Na5ReO6 (C2/m) by DFT (r2SCAN) -> average on-site force constant of Na 74 N/m, average on-site force constant of Re 733 N/m, average on-site force constant of O 209 N/m
y-YPS, n-type carriers by r2SCAN with spin–orbit coupling -> largest ratio of power factor to scattering time at 300 K 2.9 ×10¹⁰ W/(m K² s), largest ratio of power factor to scattering time at 600 K 7.4 ×10¹⁰ W/(m K² s), largest ratio of power factor to scattering time at 900 K 12 ×10¹⁰ W/(m K² s)
TaMnCoGa (F-43m) by DFT (r2SCAN) -> longitudinal e_max 0.60 C/m², longitudinal d_max 2.1 pC/N, max. piezo charge constant d (shear mode) 3.6 pC/N, abs(dh) 0.0 pC/N, piezoelectric voltage constant g33 maximized over crystal orientation 4.0 mV m/N, highest thickness coupling coefficient k_t² 0.2 %
In5GaF8 (I-4), electrons by r2SCAN with spin–orbit coupling -> thermoelectric power at 600 K and a carrier density of 1e+18 cm⁻³ -639 μV/K, thermoelectric power at 600 K and a carrier density of 1e+19 cm⁻³ -441 μV/K, thermoelectric power at 600 K and a carrier density of 1e+20 cm⁻³ -248 μV/K, thermoelectric power at 600 K and a carrier density of 1e+21 cm⁻³ -83 μV/K